Computed values

Formula, Symmetry, System, Functional, Remark, Result, measured
Pt3Rh, Pm-3m, -, DFT-r2SCAN, -, ρ(300 K) 10 μΩ-cm, -
MgBi2O6, P42/mnm, -, PET-OMat-S (machine-learned potential), without LO-TO splitting, top zone-centre optical mode 620 cm⁻¹, -
Au2InAlTe4 (gold indium aluminum telluride), #82, -, DFT-PBEsol, -, volume per atom 31 A^3/atom, -
Ge3 Hg4 S4 Sn1, #156, -, PET-OMAD-S (machine-learned potential), doubtful: it relaxed to a cell whose proportions differ from the given one's by over 8%, volume per atom 23 A^3/atom, -
SrBa3S4 (strontium barium sulfide), #166, -, DD-RSH-CAM, -, calculated Eg (direct) 4.123 eV, -
A-type lanthanum oxide, -, "ε_[11-20] = -3%, uniaxial", DFT-HSE06, -, calculated Eg (direct) 5.462 eV, "La2O3 (C-form, Ia-3): optical gap = 5.6 eV (film, onset of strong absorption, UV absorption edge)"
CuPt4, I4/m, +0.8% biaxial strain in the (001) plane, DFT-HSE06, -, lowest q = 0 optical phonon frequency ν_opt (minus sign if imaginary) 105.4 cm⁻¹, -
Hg1 Se1 Te3 Zn3, #160, -, DFT-r2SCAN, doubtful: the gap is so narrow that the bands may be inverted, electron effective mass 0.06 m₀, -
La-Pt compound LaPt, #194, -, DFT-r2SCAN, -, calculated band gap 0.0 eV, "LaPt (Cmcm): band gap = 0 eV (a metal, no gap)"
Ba-Pt-Ga compound Ba2PtGa, #160, -, DFT-HSE06, without LO-TO splitting, top zone-centre optical mode 161 cm⁻¹, -
Pb2Sn2S3Se, R-3m, -, PET-OMAD-S (machine-learned potential), -, lowest q = 0 optical phonon frequency ν_opt (minus sign if imaginary) 37.38 cm⁻¹, -
FeCuN (iron copper nitride), #129, pressure: 12 GPa, DFT-HSE06, -, electronic density of states near the Fermi level (within about 0.2 eV) 0.256 states/eV per atom; spin polarization near the Fermi level -17.43 %; highest spin moment of any atom 3.700 μ_B, -